TaRh (P4/mmm) by PET-OMAD-S (machine-learned potential) → G_VRH 81.04 GPa, VRH Young's modulus 218.0 GPa, second-order elastic constant C11 379.7 GPa, second-order elastic constant C12 117.1 GPa, second-order elastic constant C13 187.0 GPa, second-order elastic constant C33 380.7 GPa